Calculated properties

| crystal | symmetry | theory | remark | result |
|---|---|---|---|---|
| Gd₂RuAl₃ | P6₃/mmc | r2SCAN | - | cell volume per atom 19 Å³/atom |
| GaS | P-6m2 | r2SCAN+rVV10 | - | stiffness coefficient c11 124 GPa; stiffness coefficient c12 33.5 GPa; stiffness coefficient c13 10.6 GPa; stiffness coefficient c33 34.6 GPa; stiffness coefficient c44 10.2 GPa |
| MgZr₂Co₂ | P4/mbm | r2SCAN | - | interband part of Im ε(ω) at a photon energy of 3 eV 19; interband part of Im ε(ω) at a photon energy of 5 eV 7.4 |
| Ca₃Cu₄Si₄ | Immm | r2SCAN | - | unscreened intraband plasma energy 4.50 eV; unscreened plasma energy (minimum over polarisation directions) 3.85 eV; lowest bulk plasmon energy 14.50 eV; −ε_1/ε_2 at 633 nm 0.42; solar absorptance of an opaque sample 42 %; T_vis of a 10 nm film 47 % |
| Zr₆Cu₅Ga | Immm | r2SCAN | - | average QTAIM charge of Zr 1.25 e; average QTAIM charge of Cu -1.23 e; average QTAIM charge of Ga -1.34 e |
| Mn₂Rh₆B | Fm-3m | r2SCAN | - | manganese electric field gradient (V_zz) -0.64 ×10²¹ V/m²; η_Q(Mn) 0.00; magnitude of C_Q(Mn) 5.08 MHz; max. NQR freq. (Mn) 1.52 MHz; rhodium electric field gradient (V_zz) -2.65 ×10²¹ V/m²; η_Q(Rh) 0.00 |
| LaGa₃ | C2/m | r2SCAN | metallic, and in good metals electrons carry most of the heat | ratio of bulk modulus to shear modulus 1.43; longitudinal speed of sound 4.60 km s⁻¹; shear wave velocity 2.77 km s⁻¹; mean acoustic wave velocity 3.06 km s⁻¹; T_Debye 328 K; κ_L,min 0.73 W m-1 K-1 |
| Zr₃Co₂Si₇ | P2/m | r2SCAN | - | unscreened intraband plasma energy 2.99 eV; unscreened plasma energy (minimum over polarisation directions) 2.07 eV; lowest bulk plasmon energy 18.86 eV; −ε_1/ε_2 at 633 nm 0.06; solar absorptance of an opaque sample 40 %; T_vis of a 10 nm film 20 % |